Calculated properties

Within r²SCAN, with faces that a learned potential relaxed and DFT didn't, BiMoO₄ [#63] is found to have a formation energy of a 5 nm nanoparticle from MLIP-relaxed slabs (no DFT relaxation) of -1.740 eV per atom. Zn7P10 [Fdd2] was studied in r²SCAN+rVV10, with faces that a learned potential relaxed and DFT didn't, where its formation energy of a 5 nm nanoparticle from MLIP-relaxed slabs (no DFT relaxation) equals -0.113 eV per atom. Within r²SCAN+rVV10, with faces that a learned potential relaxed and DFT didn't, Ca₃Bi₂Sb [#193] (face: (0 0 1)) is found to have a formation energy of a 5 nm nanoparticle from MLIP-relaxed slabs (no DFT relaxation) of -0.819 eV per atom. Ba₂IrO₄ [#139] (face: (0 0 1)) was studied in r²SCAN+rVV10, with faces that a learned potential relaxed and DFT didn't, where its formation energy of a 5 nm nanoparticle from MLIP-relaxed slabs (no DFT relaxation) equals -2.077 eV per atom. Within r²SCAN, with faces that a learned potential relaxed and DFT didn't, NbS [P-6m2] is found to have a formation energy of a 5 nm nanoparticle from MLIP-relaxed slabs (no DFT relaxation) of -0.880 eV per atom. Pr6GeN4 [Cmcm] was studied in r²SCAN, with faces that a learned potential relaxed and DFT didn't, where its formation energy of a 5 nm nanoparticle from MLIP-relaxed slabs (no DFT relaxation) equals -1.090 eV per atom. GaTe [#140] (face: (0 0 1)) was studied in r²SCAN+rVV10, with faces that a learned potential relaxed and DFT didn't, where its formation energy of a 5 nm nanoparticle from MLIP-relaxed slabs (no DFT relaxation) equals -0.146 eV per atom. In₂(CN₂)₃ [#167] was studied in r²SCAN, with faces that a learned potential relaxed and DFT didn't, where its formation energy of a 5 nm nanoparticle from MLIP-relaxed slabs (no DFT relaxation) equals 0.034 eV per atom. Within r²SCAN+U+rVV10, with faces that a learned potential relaxed and DFT didn't, CuFeO₃ [#148] is found to have a formation energy of a 5 nm nanoparticle from MLIP-relaxed slabs (no DFT relaxation) of -1.103 eV per atom. CuMnO₂ [#12] was studied in r²SCAN+U+rVV10, with faces that a learned potential relaxed and DFT didn't, where its formation energy of a 5 nm nanoparticle from MLIP-relaxed slabs (no DFT relaxation) equals -1.415 eV per atom. FeNi₁₅Sb₄ [#11] was studied in r²SCAN, with faces that a learned potential relaxed and DFT didn't, where its formation energy of a 5 nm nanoparticle from MLIP-relaxed slabs (no DFT relaxation) equals 0.095 eV per atom. T′-La₂CuO₄ was studied in r²SCAN+rVV10, with faces that a learned potential relaxed and DFT didn't, where its formation energy of a 5 nm nanoparticle from MLIP-relaxed slabs (no DFT relaxation) equals -2.794 eV per atom. NiFeO(PO₄) [#62] was studied in r²SCAN+U+rVV10, with faces that a learned potential relaxed and DFT didn't, where its formation energy of a 5 nm nanoparticle from MLIP-relaxed slabs (no DFT relaxation) equals -1.878 eV per atom. Within r²SCAN, with faces that a learned potential relaxed and DFT didn't, CaV₃O₅ [#63] is found to have a formation energy of a 5 nm nanoparticle from MLIP-relaxed slabs (no DFT relaxation) of -2.602 eV per atom. Co₂Ga₂Ge [#164] was studied in r²SCAN, with faces that a learned potential relaxed and DFT didn't, where its formation energy of a 5 nm nanoparticle from MLIP-relaxed slabs (no DFT relaxation) equals 0.030 eV per atom. Mg2Al2S5 [P-3m1] was studied in r²SCAN+rVV10, with faces that a learned potential relaxed and DFT didn't, where its formation energy of a 5 nm nanoparticle from MLIP-relaxed slabs (no DFT relaxation) equals -1.397 eV per atom. BaY₂NiO₅ [#71] was studied in r²SCAN, with faces that a learned potential relaxed and DFT didn't, where its formation energy of a 5 nm nanoparticle from MLIP-relaxed slabs (no DFT relaxation) equals -2.922 eV per atom. Within r²SCAN+rVV10, with faces that a learned potential relaxed and DFT didn't, NaSrTa₂O₆ [#65] is found to have a formation energy of a 5 nm nanoparticle from MLIP-relaxed slabs (no DFT relaxation) of -2.945 eV per atom. NaCuZrSe₃ [#62] was studied in r²SCAN, with faces that a learned potential relaxed and DFT didn't, where its formation energy of a 5 nm nanoparticle from MLIP-relaxed slabs (no DFT relaxation) equals -1.156 eV per atom. Within r²SCAN+rVV10, with faces that a learned potential relaxed and DFT didn't, ZnIn₂SnP₄ [#121] is found to have a formation energy of a 5 nm nanoparticle from MLIP-relaxed slabs (no DFT relaxation) of -0.118 eV per atom. Within r²SCAN+rVV10, with faces that a learned potential relaxed and DFT didn't, Gd₃InO₆ [#206] is found to have a formation energy of a 5 nm nanoparticle from MLIP-relaxed slabs (no DFT relaxation) of -3.126 eV per atom. Within r²SCAN, with faces that a learned potential relaxed and DFT didn't, Al₂HfO₅ [#63] is found to have a formation energy of a 5 nm nanoparticle from MLIP-relaxed slabs (no DFT relaxation) of -3.269 eV per atom. Hf₂InC MAX phase was studied in r²SCAN, with faces that a learned potential relaxed and DFT didn't, where its formation energy of a 5 nm nanoparticle from MLIP-relaxed slabs (no DFT relaxation) equals -0.510 eV per atom. Within r²SCAN, with faces that a learned potential relaxed and DFT didn't, KBaAsO₄ [#62] (face: (0 1 1)) is found to have a formation energy of a 5 nm nanoparticle from MLIP-relaxed slabs (no DFT relaxation) of -2.213 eV per atom. Within r²SCAN+rVV10, with faces that a learned potential relaxed and DFT didn't, AgAl5Se8 [P-42m] is found to have a formation energy of a 5 nm nanoparticle from MLIP-relaxed slabs (no DFT relaxation) of -0.790 eV per atom. Within r²SCAN+rVV10, with faces that a learned potential relaxed and DFT didn't, Gd₃InN [#221] (face: (1 1 1)) is found to have a formation energy of a 5 nm nanoparticle from MLIP-relaxed slabs (no DFT relaxation) of -0.858 eV per atom. Within r²SCAN, with faces that a learned potential relaxed and DFT didn't, Hf₃SnO₈ [#3] is found to have a formation energy of a 5 nm nanoparticle from MLIP-relaxed slabs (no DFT relaxation) of -3.116 eV per atom. Within r²SCAN, with faces that a learned potential relaxed and DFT didn't, Hf₂Ni₃Si [#194] is found to have a formation energy of a 5 nm nanoparticle from MLIP-relaxed slabs (no DFT relaxation) of -0.403 eV per atom. Within r²SCAN+rVV10, with faces that a learned potential relaxed and DFT didn't, Cs₃Bi₇Se₁₂ [#8] is found to have a formation energy of a 5 nm nanoparticle from MLIP-relaxed slabs (no DFT relaxation) of -0.628 eV per atom. Within r²SCAN+U, with faces that a learned potential relaxed and DFT didn't, FeAlTiO5 [Cm] is found to have a formation energy of a 5 nm nanoparticle from MLIP-relaxed slabs (no DFT relaxation) of -2.665 eV per atom. HoAuIn [#189] (face: (0 0 1)) was studied in r²SCAN, with faces that a learned potential relaxed and DFT didn't, where its formation energy of a 5 nm nanoparticle from MLIP-relaxed slabs (no DFT relaxation) equals -0.622 eV per atom. NaCu₂O₂ [#62] was studied in r²SCAN, with faces that a learned potential relaxed and DFT didn't, where its formation energy of a 5 nm nanoparticle from MLIP-relaxed slabs (no DFT relaxation) equals -0.937 eV per atom.